{"compound": "germanous oxide", "space_group": "Imm2", "system": "two-dimensional crystal, 2-layer slab", "method": "rVV10", "cleavage energy [J/m²]": 0.19}
{"compound": "MnC2O6", "space_group": "R-3", "system": "sheet, 4 layers", "method": "r2SCAN+rVV10", "cleavage energy [J/m²]": 0.31}